When the Σ43 (335)[1-10] symmetric tilt grain boundary in diamond-cubic Si is calculated with DFT (r2SCAN) (remark: may depend on the cell's size), the minimum Si-Si distance is 2.29 Å.